HPbOCl [C2/m], free-standing 2D crystal, 1L nanosheet by rev-vdW-DF2 -> conduction band minimum below the vacuum level 2.73 eV
HfS3 (hafnium trisulfide) [P21/m], free-standing 2D crystal, 2-layer by DFT (LDA) -> conduction band minimum below the vacuum level 5.18 eV